Computed values

compound	symmetry	system	theory	result
Cu2ZrTe3(100) slab	No. 12	-	r²SCAN+rVV10	work function 4.50 eV
PdCu7	No. 225	-	DFT-r2SCAN	density 9.57 g/cm³; energy above competing phases 6 meV/atom; cohesive energy 3.97 eV/atom; states at Fermi level 0.26 per eV per atom
CaGa2O4	P21	gap: G0W0	the Bethe-Salpeter equation (on r²SCAN's bands)	binding energy of the lowest singlet exciton by the Bethe-Salpeter equation 0.478 eV; height of the first bright exciton above the lowest singlet 0.000 meV; separation of the lowest singlet from the first that isn't dark 0.000 meV; total oscillator strength of the first bright exciton 0.63 per nm³; best-polarised oscillator strength of the first bright exciton 1.9 per nm³; height of the lowest singlet exciton above the lowest triplet 97.1 meV
Mg4ZnSe5	P21	(102) surface	DFT-r2SCAN	surface energy 0.47 J/m²